Calculated properties

Calculations on V2MoCr (Fm-3m) with MACE-MPA-0 (machine-learned potential) yield a lowest zone-centre optic mode frequency (negative when imaginary) of 244.6 cm⁻¹.
With PET-OMat-S (machine-learned potential), we obtain for Cr2ZrS4 (C2/m) a lowest zone-centre optic mode frequency (negative when imaginary) of 117.2 cm⁻¹.
With PET-OMAD-S (machine-learned potential), we obtain for BaInP (P4/nmm, no. 129) a lowest zone-centre optic mode frequency (negative when imaginary) of 28.06 cm⁻¹.
Calculations on Ti3Fe2Ga (P4/mmm, no. 123) with GGA-PBEsol yield a lowest zone-centre optic mode frequency (negative when imaginary) of 96.62 cm⁻¹.
With MACE-MPA-0 (machine-learned potential), we obtain for Al2NP (R3m) a lowest zone-centre optic mode frequency (negative when imaginary) of 157.8 cm⁻¹.
With SevenNet-l3i5+D3(BJ) (machine-learned potential), we obtain for Mg2GeSiO6 (P2_1/c, no. 14) a lowest zone-centre optic mode frequency (negative when imaginary) of 115.1 cm⁻¹.
With GGA-PBEsol, we obtain for Ca2MgAg3 (P-3m1, no. 164) a lowest zone-centre optic mode frequency (negative when imaginary) of 25.05 cm⁻¹.
Calculations on TiCo2Al3 (P4/mmm, no. 123) with GGA-PBEsol yield a lowest zone-centre optic mode frequency (negative when imaginary) of 156.4 cm⁻¹.
Calculations on Sc7Ge2Te2 (Imm2, no. 44) with PET-OMat-S (machine-learned potential) yield a lowest zone-centre optic mode frequency (negative when imaginary) of 81.30 cm⁻¹.
Calculations on SrAuZnSi2 (I-4m2, no. 119) with SevenNet-l3i5 (machine-learned potential) yield a lowest zone-centre optic mode frequency (negative when imaginary) of 38.92 cm⁻¹.
With MEAM (force field), we obtain for Co6Pd (I4/mmm) a lowest zone-centre optic mode frequency (negative when imaginary) of 85.08 cm⁻¹.
Calculations on Hf2NiGeSi (C2/m) with PET-OMat-S (machine-learned potential) yield a lowest zone-centre optic mode frequency (negative when imaginary) of 84.29 cm⁻¹.
Calculations on Ti2RuNiGe2 (Pmn21) with PET-OMat-S (machine-learned potential) yield a lowest zone-centre optic mode frequency (negative when imaginary) of 80.70 cm⁻¹.
Calculations on Ba6IrPt (R-3) with GGA-PBEsol yield a lowest zone-centre optic mode frequency (negative when imaginary) of 39.47 cm⁻¹.
Calculations on Mn3Co (I4/mmm) with MACE-MPA-0 (machine-learned potential) yield a lowest zone-centre optic mode frequency (negative when imaginary) of 105.8 cm⁻¹.
Calculations on HgSbP (P3m1, no. 156) with r²SCAN (remark: doubtful: it relaxed to a cell whose proportions differ from the given one's by over 8%) yield a lowest zone-centre optic mode frequency (negative when imaginary) of 45.95 cm⁻¹.
Calculations on Ba2CaNbO6 (C2/m, no. 12) with MACE-MPA-0 (machine-learned potential) yield a lowest zone-centre optic mode frequency (negative when imaginary) of 22.35 cm⁻¹.
Calculations on Na2LiCoH6 (Fm-3m, no. 225) with SevenNet-l3i5 (machine-learned potential) yield a lowest zone-centre optic mode frequency (negative when imaginary) of 169.3 cm⁻¹.
With GGA-PBEsol, we obtain for TiTa2Nb6 (C2/m, no. 12) a lowest zone-centre optic mode frequency (negative when imaginary) of 86.74 cm⁻¹.